DFT results

Formula  System  Method  Remark  Result
α-quartz SiO2(0001) with a geminal silanol density of 9.7 nm⁻²  etch step (*O)SiF3 + HCl(g) + NH3(g) → *OH + NH3(g) + SiClF3(g) (HCl breaking the last Si-O back bond, with NH3 as the proton's relay; once the site has reacted with 1 HF), lateral cell size: 1.44 nm²  HSE06-D3(BJ)//r2SCAN+rVV10  not checked against measurements; a proton is already shared or passed in the adsorbed state  total binding energy of the two coadsorbed reactants relative to the free molecules and surface (negative if bound) -1.44 eV
F/H-terminated GaN(10-10) (one F per surface Ga, one H per surface N)  etch step *GaF + *NH + HF(g) + H2O(g) → *GaF-F + *NH-H + H2O(g) (HF splitting its H-F bond over GaF and NH, with H2O as the proton's relay), lateral cell size: 0.99 nm²  HSE06-D3(BJ)//r2SCAN+rVV10  not checked against measurements  total binding energy of the two coadsorbed reactants relative to the free molecules and surface (negative if bound) -1.26 eV; reaction energy from separated reactants to separated products 0.92 eV; reaction energy ΔEr (free reactants to adsorbed products, desorption excluded) 0.24 eV; desorption energy of the gas-phase product 0.68 eV
β-Si3N4(0001) with surface densities of 6.0 NH2/nm² and 6.0 NH/nm²  etch step (*N)2(*NH)SiF + HF(g) + H2O(g) → (*N)2SiF2···*NH2 + H2O(g) (HF adding across the Si-N back bond (to *NH), with H2O as the proton's relay), in-plane supercell area: 1.50 nm2  HSE06-D3(BJ)//r2SCAN+rVV10  not checked against measurements  total binding energy of the two co-adsorbed molecules before reaction (negative if bound) -1.31 eV; reaction energy from the separated reactants to the separated products 0.22 eV; energy of the adsorbed products relative to the separated reactants, before desorption -0.36 eV; E_des of the gaseous product 0.58 eV
GaAs(100)-(2×2) surface whose top layer is As dimers, each with one H  etch step *Ga + *AsH + HF(g) + H2O(g) → *Ga-F + *AsH-H + H2O(g) (HF splitting its H-F bond over Ga and AsH, with H2O as the proton's relay), in-plane supercell area: 1.28 nm2  rev-vdW-DF2//r2SCAN+rVV10  not checked against measurements  total binding energy of the two co-adsorbed molecules before reaction (negative if bound) -0.83 eV; reaction energy from the separated reactants to the separated products -0.27 eV; energy of the adsorbed products relative to the separated reactants, before desorption -0.33 eV; E_des of the gaseous product 0.06 eV
AlN(10-10) surface with one OH on every surface Al atom and one H on every surface N atom  etch step *Al + *OH + HF(g) + NH3(g) → *Al-F + H2O(g) + NH3(g) (HF turning OH into H2O, with NH3 as the proton's relay), lateral cell size: 0.93 nm²  RPBE//r2SCAN+rVV10  not checked against measurements; the surface is metastable, as it has a lower form  total binding energy of the two coadsorbed reactants relative to the free molecules and surface (negative if bound) -0.50 eV; reaction energy from separated reactants to separated products -0.51 eV; reaction energy ΔEr (free reactants to adsorbed products, desorption excluded) -0.50 eV; E_des (both gaseous products together) -0.01 eV
Si0.5Ge0.5(100) surface with OH on the Si atom and H on the Ge atom of every dimer, on alternating sides of the dimer row  etch step (*Ge)2(*GeH)Si(OH) + HF(g) + H2O(g) → (*Ge)2SiF(OH) + *GeH2 + H2O(g) (HF breaking the Si-Ge dimer bond, with H2O as the proton's relay), fourfold-coordinated Si, initially 1.66 Å from O and 2.39/2.39/2.46 Å from its Ge neighbors, 2.46 Å bond dissociates, 1.22 nm² simulation cell  HSE06-D3(BJ)//r2SCAN+rVV10 with a ωB97M-V cluster correction  not checked against measurements; one random arrangement of the alloy  total binding energy of the two coadsorbed reactants relative to the free molecules and surface (negative if bound) -1.17 eV; reaction energy from separated reactants to separated products -1.43 eV; reaction energy ΔEr (free reactants to adsorbed products, desorption excluded) -1.69 eV; desorption energy of the gas-phase product 0.26 eV
GeO2(110) (rutile) with a fluorinated surface of 5.6 terminal and 5.6 bridging F per square nanometre  etch step *GeF2 + *O + HF(g) + HF(g) → *GeF2-F + *O-H + HF(g) (HF splitting its H-F bond over GeF2 and O, with a second HF as the proton's relay), Ge site with starting neighbours O 1.84, O 1.84, O 1.86, O 1.86, F 1.92, F 1.92 Å, cell area 1.07 nm²  HSE06-D3(BJ)//r2SCAN+rVV10  not checked against measurements; sensitive to the slab's thickness  total binding energy of the two coadsorbed reactants relative to the free molecules and surface (negative if bound) -0.65 eV
hydrogen-terminated germanium (111) with one Ge-H bond per top-layer atom  etch step (*Ge)2Ge(OH)2 + H2O(g) + H2O(g) → (*Ge)Ge(OH)3 + *GeH + H2O(g) (H2O breaking the Ge-Ge back bond, with a second H2O as the proton's relay; once the site has reacted with 1 H2O), lateral cell size: 1.25 nm²  r2SCAN+rVV10  not checked against measurements  total binding energy of the two coadsorbed reactants relative to the free molecules and surface (negative if bound) -1.02 eV; reaction energy from separated reactants to separated products 0.28 eV; reaction energy from separated reactants to separated products at the most favorable site found 0.20 eV; reaction energy ΔEr (free reactants to adsorbed products, desorption excluded) -0.19 eV; desorption energy of the gas-phase product 0.47 eV